Sc₂CoSiGe in C2/m by HSE12s -> volume 16 Å³ per atom
Ag₂In₃ in P4/mbm, (100) facet, film thickness 3.7 Å by PBEsol (remark: doubtful) -> density of states within about 0.2 eV of the Fermi level 0.428 states/eV per atom
CaRhZn in Pnma, (010) facet, film thickness 4.4 Å by HSE06 -> calculated band gap 0.0 eV
Y₂Sc₃In₂N₇ in I4mm, O_N (next to 5 Sc and 1 Y), 7.14% O substitution by r2SCAN -> lattice constant a 3.316 Å, lattice constant c 32.49 Å, mean distance from the doped site to its 6 nearest neighbours 2.340 Å, change in volume per atom -0.380 %
ScIn₃S₆ in P2₁/m by r2SCAN -> formation energy -1.1 eV per atom
Mg₂Zn₄Se₃Te₃ in Cm, Te_Se× (site 3 of 3), 36 atoms per supercell by HSE06 -> mean outward shift of the defect site's first shell of neighbours 0.140 Å, largest shift of a host atom 0.197 Å
NiBi₂ in Pa3̄, Sb_Bi, substituted fraction x = 1/16 by r2SCAN -> substitution energy -0.3 eV
Na2SnF6 in P-31m, Cl substituting for F, 1 in 36 by LDA (remark: doubtful: it includes the strain energy of another functional's geometry) -> substitution energy 2.4 eV
CsAuF₆ in R3̄m, (112̄0) facet, film thickness 4.0 Å by r²SCAN+rVV10 -> electron affinity 6.2 eV
NiAs-type TiSe, (112̄0) facet, film thickness 6.7 Å by r2SCAN -> work function 4.0 eV
CsRbAu₂ in Amm2, (110) facet, film thickness 12.1 Å by HSEsol+SOC -> calculated band gap 0.8 eV
Ni4ZnAl3 in P4/mmm by AM05 (remark: doubtful: it includes the strain energy of another functional's geometry) -> formation energy -0.6 eV per atom
Hf₂InN in R3m, (112̄0) facet, film thickness 6.4 Å by r2SCAN -> mean distance to the nearest neighbour 2.336 Å, distance between the film's outermost nuclei 4.801 Å, shortest distance between two atoms 2.049 Å
TiCo, thin film exposing the (001) face, thickness of about 8 Å, with substitution of the outermost Co by Al by r2SCAN -> calculated band gap 0.0 eV
Sc₂Mn₂CSi₂ in I4/mmm, (100) facet, film thickness 5.7 Å by r2SCAN -> density of states within about 0.2 eV of the Fermi level 0.497 states/eV per atom, spin polarisation near the Fermi level 4.98 %, largest spin moment on one atom 3.103 μB
Pu₄SbP₃ in Pm3̄m by MGGAC -> density of states within about 0.4 eV of the Fermi level 1.161 states/eV per atom, spin polarisation near the Fermi level 86.42 %, largest spin moment on one atom 4.963 μB